Simulation summary

Task: estimate the DFT (PBEsol) result for orthorhombic Sn9Si3O16 in C222 (+1.5% biaxial strain in the (001) plane) (remark: doubtful).
Answer: directional harmonic mean hole mass ⟨1/mh*⟩⁻¹ 1.839 mₑ